{"formula": "cyclo[CH2CHCHCHCHCHCHCH] adsorbed on Al-terminated θ-CuAl2(001)", "xc": "RPBE//rev-vdW-DF2", "remark": "the same calculation in rev-vdW-DF2 missed its lab check", "formation energy referenced to gas-phase CH4 and H2 [eV]": 10.29}
{"formula": "gaseous GeMe2I", "case": "name: iododimethylgermanium", "xc": "ωB97X-D3(BJ)", "zero-point vibrational energy (ZPVE) [eV]": 2.013}
{"formula": "SiO2/4H-SiC(1-100)", "case": "Si atom (bonded to 4 O at 1.61 to 1.65 Å; 4.3 Å into the amorphous SiO2 from the interface) in a stack", "xc": "r2SCAN ΔSCF on HSE06 geometries", "remark": "atoms' shifts narrowly missed their lab check; one small model of the interface; the frozen core made Si's shifts 12% too large in test molecules; includes this model's interface dipole", "core-level shift (CLS) of Si 2p from its mean binding energy at interior sites of the 4H-SiC [eV]": 2.80}
{"formula": "gas-phase reaction ZnCl(OH) → ZnCl + OH", "xc": "a collision-limit estimate on CCSD(T)//PBE0-D3(BJ)", "remark": "not checked against measurements", "log10(k∞,max/s⁻¹) at 200 °C": -28.6, "log10(k∞,max/s⁻¹) at 300 °C": -20.6, "log10(k∞,max/s⁻¹) at 400 °C": -15.0}
{"formula": "an O vacancy with added 2 F near the interface of amorphous HfO2 on amorphous InGa3Zn2O8", "case": "6.3 Å into the amorphous InGa3Zn2O8 from interface 1", "xc": "hybrid DFT (HSE06)", "remark": "one site in one model; not checked against measurements", "E_bind(2 F) referenced to free atoms, positive for binding, q = 0 for both initial and final states [eV]": 8.52, "−ΔE for the capture of 2 free F atoms, EF at the CBM of a-InGa3Zn2O8 [eV]": 8.52}
{"formula": "reaction Ni(Me-amd)2* + H* → Ni(Me-amd)* + HMe-amd* on Si-terminated NiSi2(111)", "case": "HMe-amd: N,N'-dimethylacetamidine, Me-amd: N,N'-dimethylacetamidinate", "xc": "harmonic transition-state theory on RPBE//rev-vdW-DF2", "remark": "the saddle is only one stage's, and another may be higher; DFT didn't follow the whole path", "200 °C forward rate constant per site at unit coverages, log10(k/s⁻¹)": -1.5, "300 °C forward rate constant per site at unit coverages, log10(k/s⁻¹)": 1.1, "400 °C forward rate constant per site at unit coverages, log10(k/s⁻¹)": 2.8, "base-10 logarithm of the per-site reverse rate constant in s⁻¹ at 300 °C and unit coverages": -7.9}
{"formula": "HCl adsorbed on β-Si3N4(0001) with 6.0 OH and 6.0 NH per nm²", "case": "coverage 0.67 per nm², intact", "xc": "r2SCAN+rVV10", "remark": "the surface is metastable, as it has a lower form", "distortion energy of the surface on adsorption [eV]": 0.16, "energy cost of distorting the adsorbate from its free geometry to its adsorbed geometry [eV]": 0.03, "adsorbate-slab interaction energy, excluding deformation energies [eV]": -0.55, "ΔEc,nl on adsorption (nonlocal dispersion term) [eV]": -0.10, "ΔZPE of adsorption [eV]": 0.06, "highest harmonic wavenumber of the adsorbate [1/cm]": 2327}
{"formula": "α-cristobalite SiO2(101) with 4.9 NH2/nm²", "case": "reaction N-H* + Si2Cl6 → N-Si(SiCl3)Cl2* + HCl (first ligand exchange; SiCl3 = trichlorosilyl), lateral cell area of 1.63 nm²", "xc": "transition-state theory on ωB97M-V//r2SCAN+rVV10 with a CCSD(T) cluster correction", "remark": "r2SCAN+rVV10 missed its lab check on barriers; a higher saddle may lie on the way; the products lie above the transition state; the surface is metastable, as it has a lower form", "log10[k(300 °C)/s⁻¹], starting from the adsorbed state": 9.1, "log10[k(400 °C)/s⁻¹], starting from the adsorbed state": 9.7}